Calculated properties

| Crystal | Space group | System | Method | Remark | Result |
|---|---|---|---|---|---|
| C$_{6}$N$_{6}$O$_{3}$ | P2$_{1}$ | +2.25% biaxial strain in the (001) plane | r2SCANh | - | computed VBM–CBM gap 3.6 eV |
| In5As3S3 | Pmm2 | +1.2% biaxial strain in the (010) plane | DFT-r2SCAN | - | strain energy 1.996 meV/atom; ⟨σ$_{∥}$⟩ (tension positive) 0.964 GPa |
| Zr$_{2}$Si$_{3}$C$_{2}$Ge$_{3}$ | R3m | - | PET-MAD-S 1.6 (machine-learned potential) | - | heat of formation 0.2 eV/atom |
| germanium carbide | P3m1 | at 5 GPa | GFN1-xTB (tight binding) | - | computed minimum direct band gap 3.367 eV |
| C$_{8}$H$_{8}$OS$_{2}$ | P$\bar{1}$ | +1.5% biaxial strain in the (001) plane | MACE-MPA-0+D3(BJ) (machine-learned potential) | doubtful: it relaxed to a cell whose proportions differ from the given one's by over 8% | strain energy 0.357 meV/atom; ⟨σ$_{∥}$⟩ (tension positive) 0.354 GPa |
| K$_{2}$TeF$_{2}$Cl$_{4}$ | I4/mmm | - | DFT-r2SCAN | - | V/N 25 Å³ per atom |
| Pt$_{2}$Ag$_{3}$ | I4/mmm | - | MACE-MPA-0 (machine-learned potential) | - | C$_{44}$ 52.01 GPa; isotropic Poisson ratio (VRH) 0.349; speed of sound (longitudinal, polycrystalline) 3.591 km s⁻¹; shear sound speed (polycrystalline) 1.728 km s⁻¹; Θ$_{D}$ (elastic) 225.8 K |
| InGeS3 | P-31m | - | rev-vdW-DF2 | - | lowest zone-center optical phonon frequency (negative if imaginary) 47.83 cm⁻¹ |
| Ta2Nb4As3N3 | Cm | - | DFT-PBEsol | - | V/N 14 Å³ per atom |
| PtNi$_{2}$Ge$_{4}$ | R$\bar{3}$m | +1.2% biaxial strain in the (0001) plane | DFT-r2SCAN | - | V/N 16 Å³ per atom |
| Ga$_{2}$GeO$_{5}$ | C2/c | - | DFT-r2SCAN | - | m$_{e}$* 0.27 m_0 |
| Ta$_{4}$Co$_{3}$ | P6/mmm | - | DFT-PBEsol | - | V/N 14 Å³ per atom |
| AgCuHgGeTe$_{4}$ | I$\bar{4}$ | +0.8% uniaxial strain along [110] | DFT-r2SCAN | - | V/N 30 Å³ per atom |
| CeLi$_{2}$In | Fm$\bar{3}$m | - | DFT-r2SCAN | - | magnetization M 0.3 μ_B/atom |
| Al$_{4}$B$_{3}$P$_{3}$As$_{4}$ | R3m | +1.5% uniaxial strain along [0001] | MACE-MPA-0 (machine-learned potential) | - | strain energy 1.596 meV/atom; uniaxial tensile stress (negative in compression) 1.825 GPa |
| Cr2Rh5Pt | I4/mmm | - | DFT (LDA) | - | magnetization M 0.3 μ_B/atom |